Simulation summary

[Boltzmann equation in r2SCAN+rVV10] NiW2Se4Cl2 (P-3m1), temperature: 300 (remark: without scattering by spins): κ_l,avg (300 K, phonon BTE, r2SCAN) = 27.95 W/(m·K), smallest eigenvalue of the κ_L tensor at 300 K (r2SCAN-BTE) = 0.70 W/(m·K), κ_L,max/κ_L,min (r2SCAN+vdW, 300 K) = 59.2
[r2SCAN] TaZr6Ba6TlO21 (R-3): bulk modulus B_0 = 165 GPa
[r2SCAN+U] V6Ni4Bi2Ag3NaO24 (C2/c), (10-1) slab: surface energy = 0.90 J/m2
[r2SCAN] IrZr5Sb3 (P63/mcm), (10-10) slab: vacuum work function = 4.19 eV
[r2SCAN] TaHfInO6 (P42nm): ion-clamped dielectric constant (r²SCAN) = 4.57
[r2SCAN+rVV10] Li2In4AlAs3Se4 (I-4m2), (118) surface: surface energy = 0.76 J/m2
[HSE06] ZrHfS6 (Pm): HSE06 minimum same-k energy spacing from the lowest conduction band to the next near the conduction band minimum (up to 5 eV) = 0.65 eV, limited electron density-of-states effective mass (HSE06) = 0.66 m₀
[r2SCAN] AlSiP (P3m1): ion-clamped dielectric constant (r²SCAN) = 8.93
[Boltzmann equation in r2SCAN+U] CaThV2O8 (C2/c): ratio of maximum to minimum directional lattice thermal conductivity at 300 K from the Boltzmann transport equation with r2SCAN+U = 1.29, lattice thermal conductivity along the least conductive direction at 300 K (BTE, r2SCAN+U) = 3.18 W/(m·K), average frequency-normalised phonon broadening at 300 K at the r2SCAN+U level = 2.3 %, average lattice thermal conductivity at 300 K (r2SCAN+U) = 3.55 W/(m·K)
[r2SCAN] Cs4Mg3Br4Cl6 (Cmce): clamped-ion dielectric permittivity ε(∞) = 2.66, frequency of the softest optical mode at the Brillouin-zone center = 24 cm⁻¹, highest zone-centre phonon wavenumber with the longitudinal-optical (LO) correction = 342 cm⁻¹
[r2SCAN] RuAs3 (Im-3): formation energy from the elements = -0.23 eV per atom
[r2SCAN] ZnGa3Al2As6 (P31m), (21-30) surface: surface energy = 0.72 J/m2
[r2SCAN] AgGe2SbTe4 (R-3m): mean atomic volume = 27.8 Å3/atom
[r2SCAN] Pd2H3 (R-3c): energy relative to competing phases = 90 meV per atom, DOS at the Fermi level = 0.18 per eV per atom
[r2SCAN] ScMo2B4P (P-6m2): crystallographic density D_x = 6.17 g cm⁻³, energy relative to competing phases = 89 meV per atom, cohesive energy E_c = 6.10 eV per atom, DOS at the Fermi level = 0.36 per eV per atom
[HSE06] NbTaCd2O6 (P3): mean atomic volume = 18.0 Å3/atom